Calculated properties

We ran LDA on Sr3SeTeS [C2/m] (remark: doubtful: it includes the strain energy of another functional's geometry) and found that its E_mix (ref. Sr3SeTe2 and Sr3SeS2, both P-3m1) is 38.31 meV atom⁻¹.